Compound & Space group & Functional & Average DOS within approximately ±0.4 eV of the Fermi level [states/eV per atom] \\
\hline
monoclinic Pb₂Y₅O₁₂ & C2/m, #12 & WC & 0.764 \\